| Compound | Symmetry | Case | Method | Adsorption energy of whole NH3 in r2SCAN [eV] |
|---|---|---|---|---|
| La2Au3In5 | Cmc21 | (132) surface | r2SCAN | -1.04 |
| (001) Sc9Sb5O5 surface | P4/n | - | r2SCAN | -1.02 |
| (100) Ti5Nb5Ge6 surface | Amm2 | - | r2SCAN | -1.11 |
| (01-18) Tm4S3 surface | R-3m | - | r2SCAN | -0.99 |
| Hf4NbN4 | I4/m | (001) surface | r2SCAN | -0.99 |
| Tb4GaS3 | Pm-3m | (100) surface | r2SCAN | -0.86 |
| PrZnGe | P63/mmc | (10-14) surface | r2SCAN | -0.97 |
| CaSmGa | Pnma | (210) surface | r2SCAN | -0.88 |
| (001) Sr4Ga3Ge surface | Pmm2 | - | r2SCAN | -0.66 |
| (001) TiV2N surface | P4/nmm | - | r2SCAN | -0.71 |
| (100) MnCo5Al6 surface | Cmmm | - | r2SCAN | -0.90 |
| (100) Ti7NbN8 surface | Fm-3m | - | r2SCAN | -0.90 |
| LaMnSi | P4/nmm | (001) surface | r2SCAN | -0.70 |
| (110) Ni2TaGa surface | Fm-3m | - | r2SCAN | -1.51 |
| (100) MgCdSn2As4 surface | I-4 | - | r2SCAN | -1.10 |
| (111) Y3Tl surface | Pm-3m | - | r2SCAN | -0.96 |
| (102) stannite-type Cu2ZnSiTe4 surface | - | - | r2SCAN | -1.44 |
| (110) FeGa4Al surface | I4/mcm | - | r2SCAN | -0.71 |
| (001) La4Au3Ge surface | Pmm2 | - | r2SCAN | -0.74 |
| (011) Sr3Ni6As4P2 surface | Immm | - | r2SCAN | -0.75 |
| (0001) Hf2NiAsP surface | P63/mmc | - | r2SCAN | -1.55 |
| (130) Ta3SnC surface | Cmcm | - | r2SCAN | -1.14 |
| (11-20) MnGa surface | R-3m | - | r2SCAN | -0.94 |
| antiperovskite MgCo3C | Pm-3m | (100) surface | r2SCAN | -0.85 |
| ThAsS | P4/nmm | (001) surface | r2SCAN | -0.86 |
| (20-1) La4Co2Sn5 surface | C2/m | - | r2SCAN | -0.89 |
| (010) Ba4AlSi3 surface | Pmm2 | - | r2SCAN | -0.81 |
| (001) Y5GeTe4 surface | I4/m | - | r2SCAN | -1.04 |
| Bi4As3Se | Pm | (100) surface | r2SCAN | -0.12 |
| Zr5ZnSb3 | P63/mcm | (10-10) surface | r2SCAN | -1.03 |
| (110) Pt2Mo-type MoNi2 surface | - | - | r2SCAN | -1.23 |
| (010) Ca2LaCd3 surface | Cmmm | - | r2SCAN | -0.77 |